First-principles data

[r²SCAN] GaBAsSb [Pmm2]: atomic volume = 20.6 Å³ per atom
[MACE-MPA-0 (machine-learned potential)] Ti4Cu3Hg [I4/mmm]: atomic volume = 15.6 Å³ per atom
[r²SCAN] Ta6NiPt3 [Amm2], -0.75% biaxial strain in the (100) plane (remark: without LO-TO splitting): highest-frequency Γ mode without LO–TO splitting = 185 1/cm
[vdW-DF] La2ScAg [P4mm]: ΔE_f = -0.09 eV/atom
[B3PW91] GaAl3P2Sb2 [R3m]: theoretical energy gap = 0.92 eV
[PET-MAD-S 1.6 (machine-learned potential)] Cu2GeSe2Te [Imm2]: atomic volume = 23.2 Å³ per atom
[r²SCAN] YTiP2 [R-3m]: in-plane ρλ product = 14.56 10⁻¹⁶ Ω m², ρλ along the c-axis = 12.71 10⁻¹⁶ Ω m²
[PBEsol] Na2LiSb [F-43m] (remark: doubtful): average high-frequency dielectric constant = 9.650, long-wavelength index of refraction (isotropic average) = 3.106
[HSE06] Hg2Al3GaSe4 [Cm] (remark: doubtful: it includes the strain energy of another functional's geometry): alloy formation enthalpy from the C2/m parent compounds HgGa2Se2 and HgAl2Se2 = -4.595 meV/atom
[rSCAN] BaNbAuAs2 [I-4m2], at the lattice parameters of BaNbNiAs2: theoretical energy gap = 0.00 eV
[HSE06] wurtzite MgSe, under biaxial strain of +3.6% in the (11-20) plane, other dimensions fixed: theoretical lowest direct band-gap energy E_dir = 3.282 eV [lab value: unstrained MgSe (zinc blende, F-43m): band gap 4.05 eV (300 K)]
[MACE-MPA-0+D3(BJ) (machine-learned potential)] O1-NiO2, shear strain of +2.4% between the [1-100] and [0001] directions (remark: doubtful: it relaxed to a cell whose proportions differ from the given one's by over 8%): lowest zone-center optical phonon frequency (negative if imaginary) = 434.1 1/cm
[PET-OMat-S (machine-learned potential)] LiScSSe [Cc]: Debye temperature Θ_D from the average sound velocity = 215.3 K
[r²SCAN] AuAgF6 [R-3] (remark: without LO-TO splitting): highest-frequency Γ mode without LO–TO splitting = 582 1/cm
[HSE12s] Nb2CSe2 [R-3m]: theoretical energy gap = 0.00 eV
[GW (G₀W₀@HSE06)] GaAlS2Se [Cm], uniaxial [010] strain of -2.4%: theoretical lowest direct band-gap energy E_dir = 3.533 eV